Simulation summary

Q: What does r²SCAN give for SnTe in P63/mmc?
A: The mean Fermi speed is 5.686 10⁵ m/s.

Q: What does r²SCAN give for Co₈Ti in I4/mmm (remark: doubtful)?
A: The magnetic moment is 1.35 μB per atom.